Calculated properties

At the r2SCAN level, Cd2MnTe3 [I-4m2, no. 119] (plane: (1 0 3), along: 0 1 0) shows an ideal shear stress τ_max of 2.1 GPa and a shear strain at maximum shear stress of 35 %.
According to PBEsol, Gd6NiTe2 [P-62m, no. 189] (plane: (0 0 1), along: 1 0 0) has an ideal shear stress τ_max of 6.0 GPa and a shear strain at maximum shear stress of 20 %.